First-principles data

Compound	Symmetry	Theory	Volume [Å³ per atom]
Nb₁₂Zn₃Al	Pmmm	r2SCAN	17.1